Simulation summary

otherwise H-covered Si(001)-(2×1) with SB steps (nonrebonded), reaction SiHCl3(g) → SiCl3* + H* (dissociative adsorption) at two neighbouring atoms of a step's edge (bare Si and bare Si), surface supercell of 4.73 nm²
functional: transition-state theory on HSE06-D3(BJ)//r2SCAN+rVV10
remark: r2SCAN+rVV10 missed its lab check on barriers; a spin crossing wasn't calculated; its electronic state is in doubt
common logarithm of the rate constant in s⁻¹ for the adsorbed reactant to cross the barrier at 800 °C: 10.5
common logarithm of the rate constant in s⁻¹ for the adsorbed reactant to cross the barrier at 1000 °C: 10.8

clean Si(001)-(2×1) with one Ge substituted at the closest like top-layer site that is not bonded to the reaction site, reaction PH3(g) → PH2* + H* (dissociative adsorption) at the two atoms of one dimer (bare Si and bare Si), surface supercell of 2.36 nm²
functional: transition-state theory on rev-vdW-DF2//r2SCAN+rVV10
remark: r2SCAN+rVV10 missed its lab check on barriers; the adsorbed state is at another site
common logarithm of the rate constant in s⁻¹ for the adsorbed reactant to cross the barrier at 400 °C: 7.3
common logarithm of the rate constant in s⁻¹ for the adsorbed reactant to cross the barrier at 600 °C: 8.5
common logarithm of the rate constant in s⁻¹ for the adsorbed reactant to cross the barrier at 800 °C: 9.3
common logarithm of the rate constant in s⁻¹ for the adsorbed reactant to cross the barrier at 1000 °C: 9.8

F-terminated α-cristobalite SiO2(101) (4.9 F nm⁻²), etch step (*O)2SiF2 + HF(g) + HF(g) → (*O)SiF3 + *OH + HF(g) (HF breaking the Si-O back bond, with a second HF as the proton's relay; once the site has reacted with 1 HF), in-plane cell area of 1.63 nm²
functional: transition-state theory on rev-vdW-DF2//r2SCAN+rVV10
remark: r2SCAN+rVV10 missed its lab check on barriers
log10 of the rate constant in s⁻¹ for passage from the adsorbed state through the TS at 25 °C: -1.9
log10 of the rate constant in s⁻¹ for passage from the adsorbed state through the TS at 250 °C: 3.1
log10 of the rate constant in s⁻¹ for passage from the adsorbed state through the TS at 600 °C: 5.7